Computed values

When monoclinic Pt<sub>2</sub>PoSe<sub>3</sub> [C2/m] is calculated with r2SCAN+rVV10, the plasma energy is 0.84 eV, the RMS Fermi velocity is 2.47 ×10⁵ m/s, the product of electrical resistivity ρ and carrier mean free path λ is 186 ×10⁻¹⁶ Ω m², the smallest intraband plasma frequency is 0.68 eV, the highest plasma frequency ω<sub>p</sub> in any direction is 0.93 eV and the ρλ product along the best axis is 145 ×10⁻¹⁶ Ω m².

When orthorhombic MoNi<sub>6</sub>Rh [Fmmm] is calculated with r2SCAN meta-GGA, the Bader partial charge averaged over Mo sites is 0.83 e, the Bader partial charge averaged over Ni sites is -0.07 e and the Bader partial charge averaged over Rh sites is -0.41 e.

We ran HSE06 hybrid DFT on hexagonal Ca<sub>5</sub>P<sub>3</sub>F [P6<sub>3</sub>/mcm] and found that its computed E<sub>gap</sub> is 1.33 eV.

When rhombohedral KIn<sub>2</sub>PuBr<sub>6</sub> [R3] is calculated with r2SCAN+U, the spontaneous magnetization is 0.15 T.